DFT results

chlorinated m-HfO2(-111) (2.3 terminal Cl/nm², 6.9 bridging Cl/nm²), bis(ethylbenzene)molybdenum adsorbed, in-plane cell area 1.31 nm², pressure of the gas 10 Pa; transition-state theory on r2SCAN+rVV10 (remark: not checked against measurements; an electron probably moves on adsorption; includes the strain of a crowded layer); log10 of the equilibrium fractional coverage by the intact molecule at 250 °C, ignoring reactions -6.0
clean (100)-oriented TiN surface, MoO2Cl2 adsorbed on a full inhibitor layer of benzaldehyde (bound by benzaldehyde → benzaldehyde*; 2.2 per nm²), less one molecule per cell,, in-plane cell area 1.78 nm², pressure of the gas 10 Pa; transition-state theory on rev-vdW-DF2//r2SCAN+rVV10 (remark: not checked against measurements; with estimated vibrations); log10 of the equilibrium fractional coverage by the intact molecule at 400 °C, ignoring reactions 0.0